Computed values

With a mean-field microkinetic model on optB88-vdW//rev-vdW-DF2 (worse than guessing on published processes), we obtain for Rh thermal ALD process [RhCl(PF3)2]2/CH3OH on Rh(111) (doses: 10 Pa for 2 s then 100 Pa for 10 s, with 5 s purges) (remark: this model missed its lab check; no growth of Rh; that may be false, as this functional puts deposition too far uphill) a net Rh deposition per ALD cycle at 300 °C of 0.030 atoms/nm².